the elementary step CH₃CH₂I* → CH₂CH₂I* + H* on EtCp-covered Mo(110) (2.3 EtCp nm⁻²) (1.75 nm² cell) was studied in harmonic transition-state theory on rev-vdW-DF2 (remark: this method missed its lab check on clean surfaces' barriers; the path may rise further; any barrier to entering the layer is left out; only an estimate, as no saddle converged; may be too fast, as any rise to the separated fragments isn't counted; a reactant or product has no intact minimum; further bonds break past the saddle), where its log10 of the reaction probability per collision from the gas (300 °C, if the layer doesn't block it) equals -0.3. Within harmonic transition-state theory on RPBE//rev-vdW-DF2, the reaction Ir(hfac)(CO)2* → Ir(CO)2* + hfac* on Ir(111) precovered with 5.6 NH per nm² (1.61 nm² cell, hfac: hexafluoroacetylacetonate) (remark: the layer has a lower arrangement that the search missed; the barrier may be too high, as the path starts above the reactants' lowest state; counts from the reactant's rearranged layer; the top may be too high, as its layer is in a higher form than the reactant's; the search may have missed a lower arrangement of the layer; may be too fast, as any rise to the separated fragments isn't counted) is found to have a log10 of the reaction probability per collision from the gas (300 °C, if the layer doesn't block it) of -24.4. the elementary step CH₃CH₂OH* → CH₂CH₂OH* + H* on the Ru(0001) surface precovered by 1.9 chd nm⁻² (1.59 nm² cell, chd: 1,3-cyclohexadiene) was studied in harmonic transition-state theory on rev-vdW-DF2 (remark: this method missed its lab check on clean surfaces' barriers; any barrier to entering the layer is left out), where its log10 of the reaction probability per collision from the gas (300 °C, if the layer doesn't block it) equals -4.5.